Computed values

## an extra C atom in amorphous Ti47N33O20, in one cell, at the most stable site, with nearby atoms Ti 2.04, Ti 2.08, Ti 2.11, Ti 2.13, Ti 2.18, Ti 2.29 Å away
DFT (r2SCAN) results
remark: a most stable site has a host atom moved to another place, and a lower one may have been missed; a learned potential made the glass
lowest of the three normal-mode frequencies of carbon in a rigid host: 568 cm-1
middle of the three C normal-mode frequencies in a rigid host: 640 cm-1
ω_max of the three C vibrational modes in the frozen-host approximation: 671 cm-1